Task: estimate the DFT-r2SCAN result for Ag6GeO4(SeO4) [I41/amd].
Answer: 298 K rms displacement ⟨u_c²⟩^(1/2) of oxygen atoms 0.127 Å and root-mean-square displacement of oxygen perpendicular to the c axis at 298 K 0.120 Å